First-principles data

formula; space group; case; experimental value; functional; net magnetic moment [μB/atom]
L12 FePd3; Pm-3m; -0.8% uniaxial strain along [110]; unstrained FePd3 (Cu3Au type, Pm-3m): saturation moment per atom 1.1 μB (polycrystal, atomically ordered, extrapolated to 0 K, magnetisation); PBEsol; 1.08